| Formula | Symmetry | System | Theory | Remark | Result |
|---|---|---|---|---|---|
| N at the Σ13 (510)[001] STGB in bcc W | - | 0.77 nm² per solute atom | RPBE | only its sign in r2SCAN was checked against measurements | Rice-Wang change in work of separation per solute atom, solute left in its as-cleaved position (negative if embrittling) -1.26 eV |
| gas-phase abstraction Rh(EtCp)(cod) + H → Rh(cyclo[CH2CH2CHCHCH2CHCHCH])(EtCp) + H2 | - | cod: 1,5-cyclooctadiene | transition-state theory with Eckart tunneling on PBE0-D3(BJ)//ωB97X-D3(BJ) | not checked against measurements | decadic logarithm of the reaction rate constant in cm³ per molecule per second at 100 °C in the high-pressure limit -11.1; decadic logarithm of the reaction rate constant in cm³ per molecule per second at 200 °C in the high-pressure limit -11.0; decadic logarithm of the reaction rate constant in cm³ per molecule per second at 300 °C in the high-pressure limit -10.9; decadic logarithm of the reaction rate constant in cm³ per molecule per second at 400 °C in the high-pressure limit -10.9 |
| gas-phase ligand-exchange reaction Rh(CH2CHCH2)(CO)2 + GeH4 → RhH(CO)2 + GeH3CH2CHCH2 | - | - | PBE0-D3(BJ)//ωB97X-D3(BJ) | not checked against measurements | TS enthalpy at 298 K relative to separated reactants (singlet pathway, step 1 of 2) 3.6 kJ mol⁻¹ |
| cubic ScAl | Pm-3m, cubic | free-standing [110] NW (diameter 1.01 nm), 20-atom Al10Sc10 repeat unit | r2SCAN | - | broken-bond fraction of the ideal bulk-truncated structure (bulk bonds ≤ 3.51 Å) 30 %; undercoordinated atom fraction (as cut, before relaxation) 80 % |